DFT results

According to MVS, Cd2PtSn (Cmc21) has a calculated band gap of 0.0 eV.

According to optB88-vdW, PdIn5 (P4/mmm) (uniaxially strained by -0.75% along [110]) has a calculated band gap of 0.0 eV.

According to HSE06, Cd3MgS3Te (Amm2) has a calculated band gap of 0.3 eV.

According to HSE06, Li4Ga2Al2Se3S5 (P1) has a calculated band gap of 4.2 eV.

At the evGW@r2SCAN level, RbBrCl2 (R-3m) (+2% biaxial strain parallel to (0001)) shows a calculated band gap of 6.2 eV.

According to r²SCAN, H-type La2Si2O7 has a calculated band gap of 5.4 eV.

According to r2SCANh, CuAg5As2S8 (C2) has a calculated band gap of 1.4 eV.

At the rSCAN level, Cr8Ir (I4/mmm) shows a calculated band gap of 0.0 eV.

At the HSE06 level, CsInMo2O8 (P-3m1) (uniaxially strained by -2.4% along [11-20]) shows a calculated band gap of 5.7 eV.

According to rev-vdW-DF2, Nb2MoWSe8 (Pm) (+2% biaxial strain parallel to (001)) has a calculated band gap of 0.0 eV.

At the HSE12+SOC level, PtCdIn (P4/nmm) shows a calculated band gap of 0.0 eV.

According to HSE06, Lu2C2N4O (C2/c) has a calculated band gap of 4.9 eV.